cubic CRu$_3$Ta (210) surface in Pm$\bar{3}$m by r²SCAN => surface energy 2.2 J/m²
Cr3Si-type AlMo$_3$ (100) surface, alternate slab termination by r²SCAN => surface energy 3.0 J/m²
tetragonal Au$_3$Sc$_2$ (112) surface in I4/mmm by r²SCAN => surface energy 1.3 J/m²
HgMo$_6$S$_8$ Chevrel phase (11$\bar{2}$0) surface by r²SCAN => surface energy 0.6 J/m²
tetragonal AcGeRu (112) surface in I4$_1$md by r²SCAN => surface energy 0.9 J/m²
La4Bi in I4/m, (110) surface by r2SCAN+rVV10 (remark: perhaps lowered by a distortion) => surface energy 0.8 J/m²
LiAuO2 in I4122, (101) surface by r2SCAN+rVV10 => surface energy 1.4 J/m²
Os2AlB2 in I4/mmm, (103) surface by PBE => surface energy 2.3 J/m²